* palladium substituting for a single silicon atom 3.1 Å beneath the nickel-terminated (100) surface of delta-Ni₂Si, indexed with b < a < c: r2SCAN+rVV10 on rescaled rev-vdW-DF2 geometries (remark: the same calculation in rev-vdW-DF2 missed its lab check on pure metals; the clean slab may be magnetic; a whole plane shifted sideways, so it may depend on the slab's size) reaction energy ΔE for host + Pd(s) → Pd-substituted host + Si(s) 2.50 eV
* gaseous CHF2Br, name: bromodifluoromethane: G0W0@ωB97X-D3(BJ)//ωB97X-D3(BJ) binding energy of occupied level 1 counted down from the HOMO, degenerate levels counted once 11.5 eV, binding energy of occupied level 2 counted down from the HOMO, degenerate levels counted once 11.5 eV, binding energy of occupied level 3 counted down from the HOMO, degenerate levels counted once 13.3 eV, binding energy of occupied level 4 counted down from the HOMO, degenerate levels counted once 15.8 eV, binding energy of occupied level 5 counted down from the HOMO, degenerate levels counted once 15.8 eV, binding energy of occupied level 6 counted down from the HOMO, degenerate levels counted once 16.5 eV
* monoclinic ZrO₂ [P2₁/c], niobium-chlorine pair (Nb_{Zr}–Cl_{O}), charge -1, spin 1/2, on the O site with 3 Zr at a mean 2.09 Å, about C1 symmetry, nucleus: O with 3 Zr at 2.09 to 2.26 Å and 1 Nb at 2.18 Å, 2.18 Å from the atom with the most spin: r2SCAN on HSE06 geometries (remark: in a test radical the isotropic part was over 25% off the all-electron value) isotropic ¹⁷O HFCC -3.97 MHz, ¹⁷O anisotropic HFCC A_aniso (A∥ = A_iso + 2A_aniso) -3.39 MHz
* nitrogen atom adsorbed on the Si termination of NbSi₂(10-12), nitrogen overlayer of 4.9 atoms/nm² (5 per cell), most loosely bound atom at its most stable binding site, others left adsorbed: rev-vdW-DF2 max. host atom displacement (combined effect of all N in the cell) 1.01 Å, host-lattice strain energy per cell due to all N atoms 3.11 eV
* am-Ga₂O₃, Ga atom (bonded to 4 O; 3.48 Å from the defect) at an O vacancy (charge 0; the missing O was bonded to 3 Ga; nearest metals Ga at 1.6 Å, Ga at 1.7 Å, Ga at 1.8 Å, Ga at 3.2 Å and Ga at 3.4 Å): DFT-r2SCAN (remark: such values missed their lab check; a learned potential made the glass) ⁷¹Ga QCC (C_Q) -14.1 MHz, asymmetry ηQ of the quadrupole coupling tensor 0.80
* rutile GeO₂ [P4₂/mnm], copper-for-germanium substitution, charge -2, spin 1/2, about C2h symmetry, nucleus: O with 2 Ge at 1.79 Å and 1 Cu at 2.05 Å, 2.05 Å from the atom with the most spin, mean of 2 alike: r2SCAN on HSE06 geometries (remark: in a test radical the isotropic part was over 25% off the all-electron value) isotropic ¹⁷O HFCC 2.92 MHz, ¹⁷O anisotropic HFCC A_aniso (A∥ = A_iso + 2A_aniso) -2.83 MHz
* (111) surface of CoSi₂, terminated by a Si-Co-Si trilayer and initially bare, after adsorbing 0.9 S per square nanometre, simulation cell with a 1.10 nm² cross-section parallel to the surface: r2SCAN+rVV10 (remark: from a provisional projection) mean ICOHP of S–Co pairs for added S bonded to 1 Co and 1 Si -1.97 eV, average S–Co bond order (ICOBI) for added S coordinated to 1 Co and 1 Si 0.36, average ICOHP per S–Si bond, added S bound to 1 Co and 1 Si -7.37 eV, ⟨ICOBI⟩_S–Si bond order for added S with 1 Co and 1 Si neighbours 1.03
* WSi₂ [I4/mmm], bound Cl–vacancy pair, with the vacancy on the W site,, Cl coordinated by 5 Si, vacancy formation energy included, Cl from HCl releasing H₂, removed W referenced to elemental W: RPBE on rescaled r2SCAN geometries (remark: not checked against measurements; vacancy energies converge slowly with the cell's size in this crystal) solution energy without ZPE correction 6.81 eV, solution energy including r2SCAN zero-point energy 6.82 eV
* indium zinc oxide (amorphous, 5 In per 1 Zn), O atom (bonded to 2 In and 2 Zn; 3.31 Å from the defect) at an O vacancy holding one H (charge -1; as H on metal; the missing O was bonded to 4 In; nearest metals In at 1.9 Å, In at 2.0 Å, In at 2.3 Å, In at 2.9 Å and Zn at 3.7 Å): DFT-r2SCAN (remark: not checked against measurements; a learned potential made the glass; it may ionize in a larger cell; metals trap two of the electrons, and in HSE06 such forms are almost never as stable as charge +1; without the cell's charged background, about 0.2 eV higher per unit of positive charge; with the core hole its sign may differ) O 1s binding energy shift without final-state effects, relative to the O average in the defect-free film 0.37 eV, initial-state contribution to the O 1s binding energy shift, referenced to the same atom with no defect present -0.01 eV
* a-SiO₂ with 1.4 free OH/nm², reaction Si(CH3COO)2* + CH3COOH(g) → Si(CH3COO)3* + H* (on O) at a top Si atom (originally bonded to 4 O), simulation cell with a 1.45 nm² cross-section parallel to the surface: ωB97M-V//r2SCAN+rVV10 (remark: not checked against measurements; a state may be metastable; another Si also takes a fifth neighbour, which the equation doesn't show; one patch of a glass that a learned potential made; the site is in a strained three-membered ring; the surface is metastable, as it has a lower form) energy of reaction for ligand uptake -0.90 eV
* amorphous phase of In-Ga-Zn-O with 1:1:2 cation stoichiometry, O atom (bonded to 1 In and 3 Zn; 3.57 Å from the defect) at an O vacancy with one H 2.4 Å away (charge -1; as H on metal; the missing O was bonded to 1 In, 1 Ga and 2 Zn; the metals nearest to the vacant site are Zn at 1.5 Å, Zn at 1.6 Å, In at 2.0 Å, Ga at 3.0 Å and Ga at 3.6 Å): HSE06 on r2SCAN geometries (remark: such values missed their lab check; a learned potential made the glass; it may ionize in a larger cell; metals trap two of the electrons, and in HSE06 such forms are almost never as stable as charge +1; includes a lasting rearrangement of the glass) ¹⁷O quadrupolar coupling constant C_Q -1.48 MHz
* am-In₂O₃, O atom (bonded to 4 In; 2.54 Å from the defect) at an O vacancy (charge +2; the missing O was bonded to 4 In; nearest metals In at 2.2 Å, In at 2.6 Å, In at 2.7 Å, In at 2.8 Å and In at 3.6 Å): HSE06 on r2SCAN geometries (remark: such values missed their lab check; a learned potential made the glass; includes a lasting rearrangement of the glass) ¹⁷O quadrupolar coupling constant C_Q -1.92 MHz
* AlN [P6₃mc], C_Al at a c-type screw threading dislocation, b = [0001], line direction [0001], lowest-energy core found, one defect every 10.0 Å along the line: DFT-r2SCAN (remark: not checked against measurements) Fermi level above the bulk VBM at which the defect at the core changes between charge states +1 and -1 2.69 eV, bulk defect level (+1/0) above Ev 3.25 eV, bulk defect level (0/-1) above Ev 3.44 eV
* F-43m AlAs with [Ge_Al] = 1.4×10²¹ cm⁻³ (6.25% of Al sites), periodic dopants in the neutral charge state, lattice vectors of the r2SCAN-relaxed undoped host, spin-orbit effects omitted: TASK on r2SCAN geometries (remark: not checked against measurements) change in VBM energy due to doping, with the host atom cores as reference -0.028 eV, VBM spectral weight 99 %, proportion of the VBM wavefunction residing on Ge 1.3 %, Ev(minority spin) − Ev(majority spin) 0.036 eV, shift of the conduction band minimum on doping, referenced to the host atomic cores -0.049 eV, unfolded spectral weight of the conduction band minimum 98 %
* reaction ZrCpCl3* → Zr(cyclo[CCHCHCHCH])Cl3* + H* on Al-terminated D023-ZrAl3(110): harmonic transition-state theory on optB88-vdW//rev-vdW-DF2 (remark: the same calculation in rev-vdW-DF2 missed its lab check on barriers; further bonds break past the saddle) decadic logarithm of the forward rate coefficient in s⁻¹ at 200 °C 4.1, decadic logarithm of the forward rate coefficient in s⁻¹ at 300 °C 5.5, decadic logarithm of the forward rate coefficient in s⁻¹ at 400 °C 6.6, log10 of the backward rate constant in site⁻¹ s⁻¹ at 300 °C and unit coverages 2.9, log10 of the fraction of gas-phase collisions with the surface that lead to reaction at 300 °C 0.0
* Br-terminated Ge(111) with one Br per top-layer Ge atom, etch step (*Ge)3GeBr + HF(g) → (*Ge)3GeF + HBr(g) (HF replacing Br), simulation cell with a 1.25 nm² cross-section parallel to the surface: RPBE//r2SCAN+rVV10 (remark: r2SCAN+rVV10 missed its lab check on barriers; a higher saddle may lie on the way) activation barrier relative to the adsorbed state 1.69 eV, energy of the TS referenced to the separated reactants 1.68 eV, reverse activation energy from the adsorbed products 1.52 eV
* elementary step *CH₃N(CH₃)CH₂C(CH₃)O → *CH₃N(CH₃)CH₂C(CH₂)O + *H on the Ni/Si-terminated (010) facet of NiSi in the cell setting with b < a < c: optB88-vdW//rev-vdW-DF2 (remark: the same calculation in rev-vdW-DF2 missed its lab check) Ea from the adsorbed reactant 1.35 eV, ETS − E(gas-phase reactant) -1.62 eV
* non-polar orthorhombic (Pbcn) HfO2 with La on 12.5% of the cation sites and compensating vacancies on 3.12% of the O sites, with the dopants filling adjacent cation planes in turn, normal to the polar phase's c axis, Hf₂₈La₄O₆₂ cell at its equilibrium lattice parameters: r2SCAN+rVV10 (remark: not checked against measurements; the polar phase is strongly distorted) E − E_Pca2_1 75.4 meV per formula unit
* Si [Fd-3m], ordered alloy formed by replacing 1 out of every 16 Si atoms with Bi, neutral Si₁₅Bi supercell, space group F-43m: DFT-r2SCAN (remark: good to about 1 Å³) misfit volume per Bi solute atom with respect to the pure host 14.5 Å3
* the aqueous cleavage of the Si-O bond of Si(OSiH3)2F-OSiH3 (a cluster model of SiO2) by acetic acid, 3 further explicit waters, etchant at 1 mol/L, associative path: PBE0-D3(BJ)/SMD//B3LYP-D4 (remark: this method missed its lab check) Gibbs energy change ΔG for forming the prereaction complex from the separated reactants at 25 °C 26.6 kJ mol⁻¹, Gibbs free energy change at 25 °C from the separated reactants to transition state 1 (Si-O bond-forming step) 65.4 kJ mol⁻¹, Gibbs free energy of the intermediate (adduct) relative to the separated reactants at 25 °C 60.5 kJ mol⁻¹, ΔG‡ of the second TS (Si–O scission with H transfer, 25 °C) measured from the separated reactants 85.0 kJ mol⁻¹, product-complex free energy at 25 °C, referenced to the free reactants 64.9 kJ mol⁻¹
* [Ru(C₃H₄N₂)₂(H₂O)₄]²⁺ in aqueous solution, octahedral, singlet, ligand bound by 2 ring N, protonated at ring N ×2; ligand, in any protonation state: pyrazole: B3LYP-D4/C-PCM with no outer waters highest harmonic vibrational frequency 3811 cm⁻¹
* a single Zn adatom at a close-packed step of Al(100): r2SCAN+rVV10 (remark: this method missed its lab check on metal adatoms) adsorption energy at the base of the step, with respect to an isolated atom (negative means binding) -1.555 eV
* reaction Ir(MeCp)(chd)* → Ir(MeCp)* + chd* on Ir(211) precovered with 5.5 H per nm², 1.82 nm² cell, chd: 1,3-cyclohexadiene: harmonic transition-state theory on r2SCAN+rVV10//rev-vdW-DF2 (remark: the same calculation in rev-vdW-DF2 missed its lab check on clean surfaces' barriers; an adsorbate's ring lies on the surface, and has nearly left its metal; may be too fast, as any rise to the separated fragments isn't counted) decadic logarithm of the forward rate coefficient in s⁻¹ at 200 °C 9.5, decadic logarithm of the forward rate coefficient in s⁻¹ at 300 °C 10.1, decadic logarithm of the forward rate coefficient in s⁻¹ at 400 °C 10.5
* adsorption of NO on fluorinated anatase TiO₂(101) bearing 5.2 terminal and 5.2 bridging F per nm², 0.86 intact molecules per nm²: r2SCAN+rVV10 (remark: the gap nearly closes, so it's sensitive to the cell and method) E_def(surface) 0.07 eV, distortion energy of the adsorbate, E_dist,ads 0.05 eV, interaction energy of the strained adsorbate and surface in the distortion/interaction analysis -0.52 eV, Ec^nl contribution to E_ads -0.10 eV, ZPE change on adsorption 0.02 eV, maximum harmonic frequency of the adsorbate 1973 cm⁻¹
* ZrSiO₄ [I4₁/amd], yttrium-fluorine pair (Y_{Zr}–F_{O}), charge +1, spin 1/2, about C1 symmetry, nucleus: Zr with 8 O at 2.07 to 2.31 Å, 2.2 Å from the atom with the most spin: r2SCAN on HSE06 geometries ⁹¹Zr nuclear quadrupole coupling constant (NQCC) -16.2 MHz, net unpaired spin inside the atomic Voronoi polyhedron -0.011 electrons
* Ni(tmeda)Cl2 adsorbed on Al/Ni-terminated NiAl(110) precovered with 11.0 H per nm², 1.64 nm² cell, tmeda: tetramethylethylenediamine: rev-vdW-DF2 (remark: this method missed its lab check on clean surfaces) adsorption energy E_ads (negative = bound) -1.80 eV, change in adsorbate binding energy from the clean surface (positive = weakened, negative = strengthened) -0.19 eV
* Ag [Fm-3m], Ag vacancy at the coherent (111) twin boundary, referenced to the corresponding site in the bulk crystal: r2SCAN (VASP) (remark: not checked against measurements) E_site at d = 0.0 Å from the fault center (hexagonal layer) -0.001 eV, E_site at d = 2.4 Å from the fault center (cubic layer) -0.001 eV, E_site at d = 4.8 Å from the fault center (cubic layer) 0.002 eV
* amorphous phase of In-Ga-Zn-O with 2:1:3 cation stoichiometry, Ga atom (bonded to 4 O; 3.93 Å from the defect) at an O vacancy (charge 0; the missing O was bonded to 2 In, 1 Ga and 1 Zn; nearest metals In at 1.7 Å, Zn at 1.9 Å, Ga at 2.1 Å, In at 2.7 Å and Zn at 3.7 Å): DFT-r2SCAN (remark: not checked against measurements; a learned potential made the glass; with the core hole its sign may differ) Ga 1s binding energy shift without final-state effects, relative to the Ga average in the defect-free film 0.12 eV, initial-state contribution to the Ga 1s binding energy shift, referenced to the same atom with no defect present 0.09 eV
* Si₃Ge (P-4m2) with a substitutional Te concentration of 1.9×10²⁰/cm³ (0.521% of Si lattice sites), ordered alloy host, neutral dopants in a periodic supercell, site with 2 Si and 2 Ge neighbors, lattice fixed at undoped r2SCAN values, C2v site, without spin-orbit coupling: LAK on r2SCAN geometries (remark: not checked against measurements; another form is close in energy, and other methods may prefer it) height of the Fermi level above the conduction band bottom for rigid-band doping of the pure crystal to the same free-electron density 0.202 eV, electronic density of states at EF from the undoped band structure, rigidly filled with the same number of conduction electrons 2.4e+21 per eV per cm³
* Mg-Zr co-doped h-BN-like AlN (8.33% Mg, 8.33% Zr of cation sites), constrained to be planar, εxx = εyy = +3% referred to the wurtzite phase's (0001) plane, one SQS realization, Al₄₀Mg₄Zr₄N₄₈: HSE06 on r2SCAN+rVV10 geometries (remark: not checked against measurements) VBM relative to the wurtzite film's VBM (anion-aligned) 0.79 eV, conduction band minimum relative to that of the wurtzite film, aligned at the anions 0.04 eV
* baddeleyite-type HfO₂, tungsten-scandium pair (W_{Hf}–Sc_{Hf}), most favourable atomic arrangement for each defect charge: DFT-r2SCAN (remark: the supercell may bias an open shell's anisotropy; not checked against measurements) lowest diagonal component of the elastic dipole tensor in its principal axes, for charge state -1 and a Fermi level at the valence band edge (positive if it swells the crystal) -5.6 eV, intermediate principal component of the defect elastic dipole in charge state -1, Fermi energy at the valence-band maximum, positive for a defect that expands the host -3.8 eV, largest eigenvalue of the defect force-dipole tensor at charge -1, with the Fermi level at the valence band edge (positive when the defect expands the lattice) 1.2 eV
* monolayer GaSe-type AlTe on a polar α-In₂Se₃-type In₂S₃ monolayer, 1×1 on 1×1 supercells, polar layer strained to fit, its dipole pointing away from the GaSe-type AlTe on its sixfold side: r2SCAN+rVV10 (remark: not checked against measurements; rough, as the gap is nearly or fully closed) calculated band gap Eg 0.08 eV